Computed values

Compound  Symmetry  Case  Functional  DOS near E_F (about ±0.2 eV) [states/eV per atom]
Sn₂MgNa₆  #12  (0 0 1) facet, 9.2 Å film  SOGGA  0.135
NiCaSiGe₂  #107  -  LDA  0.329